Calculated properties

Compound; Space group; Functional; Remark; Result; experiment
monoclinic Sn4AsSeS2; P2/m; r²SCAN+rVV10; -; "occupied As 4p band center relative to the Fermi level -3.04 eV; 4p orbital population per Se atom (occupied states) 4.5; occupied Se 4p band center relative to the Fermi level -3.63 eV; 3p orbital population per S atom (occupied states) 4.6; occupied S 3p band center relative to the Fermi level -3.68 eV"; -
rhombohedral MnPt2Sn4; R-3m; r²SCAN; -; "manganese electric field gradient (Vzz) -7.04 ×10²¹ V/m²; ηQ(Mn) 0.00; absolute value of eQV_zz/h at the manganese nucleus 56.2 MHz; highest nuclear quadrupole resonance frequency of manganese 16.9 MHz"; -
tetragonal Sr2PdPt4In3; P-4m2; r²SCAN; -; formation energy per atom -0.7 eV atom⁻¹; -
orthorhombic Zr3Cu4Ga4; Immm; r²SCAN; -; "mean Bader basin volume V_Bader of Zr 15.1 Å³; mean Bader basin volume V_Bader of Cu 14.5 Å³; mean Bader basin volume V_Bader of Ga 17.6 Å³"; -
RbDy(SeO4)2; P-3; r²SCAN; -; "mean Bader basin volume V_Bader of Rb 27.8 Å³; mean Bader basin volume V_Bader of Dy 13.7 Å³; mean Bader basin volume V_Bader of Se 8.5 Å³; mean Bader basin volume V_Bader of O 18.4 Å³"; -
trigonal Ti2CTe2; P-3m1; r²SCAN+rVV10; -; "5p orbital population per Te atom (occupied states) 4.2; occupied Te 5p band center relative to the Fermi level -3.26 eV"; -
monoclinic TaNbW; C2/m; r²SCAN; -; "absorption cross section per particle volume (C_abs/V) for a small sphere immersed in water, 400 to 700 nm 12 μm²/μm³; absorption cross section per particle volume (C_abs/V) for a small sphere immersed in water, 700 to 1350 nm 4.9 μm²/μm³"; -
high-temperature clinoenstatite (magnesium metasilicate); -; r²SCAN; -; bulk elastic modulus 120 GPa; bulk modulus = 106.4 GPa (high-pressure clinoenstatite, 300 K, isothermal, uncertainty 17 GPa)
rhombohedral RbK2BiI6; R3; r²SCAN+rVV10; -; "E_above_hull 46 meV atom⁻¹; cohesive energy Ec 2.59 eV atom⁻¹; ρ_calc 3.92 g cm⁻³; ΔHf (incl. SOC) -1.150 eV atom⁻¹"; -
orthorhombic Rb2MgBrCl3; Immm; r²SCAN+rVV10; -; "mean Bader basin volume V_Bader of Rb 28.7 Å³; mean Bader basin volume V_Bader of Mg 5.5 Å³; mean Bader basin volume V_Bader of Br 34.1 Å³; mean Bader basin volume V_Bader of Cl 35.2 Å³"; -
tetragonal Sr2AuGa7; P-4m2; r²SCAN; -; "orbital-resolved DOS at EF for Sr 4d (eV⁻¹ per Sr atom) 0.21; orbital-resolved DOS at EF for Au 5d (eV⁻¹ per Au atom) 0.095; orbital-resolved DOS at EF for Ga 4s (eV⁻¹ per Ga atom) 0.029; orbital-resolved DOS at EF for Ga 4p (eV⁻¹ per Ga atom) 0.21"; -
hexagonal Au2Ga2Al; P63/mmc; r²SCAN; -; "intraband plasma frequency 6.89 eV; RMS Fermi velocity 11.5 ×10⁵ m/s; ρλ 12.1 ×10⁻¹⁶ Ω m²; ħω_p,min 4.86 eV; largest intraband plasma frequency 7.70 eV; ρλ along the most favorable axis 9.75 ×10⁻¹⁶ Ω m²"; -
trigonal CsHgRuCl6; P312; r²SCAN+rVV10; -; electron band mass 5.50 mₑ; -
monoclinic BiVO3; P21/c; r²SCAN+U; -; "hole eff. mass (b direction) 1.9 mₑ; hole effective mass mh* at 27° from the (100) normal 2.7 mₑ; valence-band hole effective mass at an angle of 27° to c 4.4 mₑ"; -
triclinic C16H16CuN2O10; P-1; r²SCAN+rVV10; -; "depth of the opposite-spin VBM below the overall VBM 0.35 eV; spin splitting between the conduction band edges 0.00 eV"; -
triclinic C12H10Cl2N2O4Pd; P-1; r²SCAN+rVV10; -; "single-crystal elastic constant C11 16.2 GPa; single-crystal elastic constant C12 10.0 GPa; single-crystal elastic constant C13 8.7 GPa; single-crystal elastic constant C22 42.0 GPa; single-crystal elastic constant C23 44.4 GPa; single-crystal elastic constant C33 52.8 GPa"; -
Mg4Ir2SnSi; P-6m2; r²SCAN; -; bulk elastic modulus 110 GPa; -
tetragonal ZrTi2AuC; P4/mmm; r²SCAN; -; formation energy per atom -0.7 eV atom⁻¹; -
Fe3Co4Rh; P4/mmm; r²SCAN+SOC; -; "magnetocrystalline anisotropy constant 0.29 MJ/m³; anisotropy energy E_ani 0.025 meV per magnetic atom; anisotropy field Ba 0.34 T; hardness parameter κ 0.28; theoretical maximum energy product 492 kJ/m³; magnetization due to electron spin 2.14 T"; -
tetragonal Ta3Si; I-4; r²SCAN; -; density of states at the Fermi level 0.53 per eV per atom; -
tetragonal Ca2Rh4GeSb3; P-4m2; r²SCAN; metallic, and in good metals electrons carry most of the heat; "K/G 3.30; longitudinal acoustic velocity 4.57 km/s; vt 2.12 km/s; average speed of sound 2.39 km/s; Debye temperature 261 K; minimal lattice thermal conductivity (k_min) 0.66 W/mK"; -
triclinic Mg10FeO11; P-1; r²SCAN+U; -; "electron density-of-states effective mass 6.3 mₑ; effective conduction band density of states (300 K) 4e+20 cm^-3; spacing of the two lowest conduction bands in the spin channel of the CBM 0.00 eV; energy distance to the bottom of the conduction band of opposite spin 0.10 eV; mh* 17 mₑ; mh* (DOS) 9.4 mₑ"; -
tetragonal Rh8Pd; I4/mmm; r²SCAN; -; "interband ε2 at 3 eV 16; interband ε2 at 5 eV 3.9"; -
tetragonal K3Zn2MnF9; P4/mmm; r²SCAN+U; -; "mean Bader basin volume V_Bader of K 18.1 Å³; mean Bader basin volume V_Bader of Zn 8.4 Å³; mean Bader basin volume V_Bader of Mn 9.3 Å³; mean Bader basin volume V_Bader of F 14.0 Å³"; -
orthorhombic Sn2SbSe3; Immm; r²SCAN+rVV10; -; V/N 27 Å³ per atom; -
triclinic C4H12O6P2; P-1; r²SCAN+rVV10; -; "nearest-neighbour bond length d(H–O) 1.01 Å; nearest-neighbour bond length d(C–H) 1.09 Å; nearest-neighbour bond length d(P–O) 1.51 Å"; -
Au6ZnIn; P4/mmm; r²SCAN; -; density of states at the Fermi level 0.32 per eV per atom; -
orthorhombic TiRuP; Pnma; r²SCAN; -; "CIELAB lightness 78; a* -1; color parameter b* 3; CIELAB chroma C* 3"; -
monoclinic Ca2Ag2Ge; C2/c; r²SCAN; -; "single-crystal elastic constant C44 33.4 GPa; single-crystal elastic constant C55 30.2 GPa; single-crystal elastic constant C66 23.5 GPa; single-crystal elastic constant C15 -12.4 GPa; single-crystal elastic constant C25 10.1 GPa; single-crystal elastic constant C35 -8.6 GPa"; -
triclinic AgPdF6; P-1; r²SCAN; -; electron band mass 12.00 mₑ; -
cubic Mg2NiPt; Fm-3m; r²SCAN; -; "intraband plasma frequency 4.58 eV; RMS Fermi velocity 5.82 ×10⁵ m/s; ρλ 16.1 ×10⁻¹⁶ Ω m²"; -
orthorhombic Zr3Ti3Au2; Pmm2; r²SCAN; -; worst-axis resistivity scaling figure of merit ρ0 × λ 22.4 ×10⁻¹⁶ Ω m²; -